Calculated properties

PET-OMat-S (machine-learned potential) predicts that TiCrSn2O8 (space group Immm) (remark: without LO-TO splitting) has a highest zone-center phonon frequency of 748 cm⁻¹.

DFT (PBEsol) predicts that tetragonal KTl2TaSe4 (space group I-42m) has a hole mass (harmonic mean over directions) of 0.516 m_e, a shear modulus (Hill average) of 5.41 GPa, a Young's modulus (Hill average) of 14.95 GPa, an elastic constant C11 of 52.92 GPa, an elastic constant C12 of 9.59 GPa and an elastic constant C13 of 9.06 GPa.